Calculated properties

1. non-crystalline InGaZnO4 formed by cooling at 3 kelvin per picosecond, O vacancy (charge +1; the missing O was bonded to 1 In and 2 Ga; nearest metals Ga at 1.8 Å, Ga at 2.0 Å, In at 2.5 Å, In at 3.2 Å and Ga at 3.7 Å): HSE06 on r2SCAN geometries (remark: not checked against measurements; a learned potential made the glass; this form is never the stable one in HSE06) root-mean-square width of the entire electron spin resonance spectrum arising from indium, gallium and hydrogen hyperfine interactions 45.3 mT, standard deviation of the full EPR spectrum due to In, Ga and H hyperfine splittings excluding the largest-contributing nucleus 21.2 mT, normalized participation ratio of the spin density (~170-atom cell) 0.047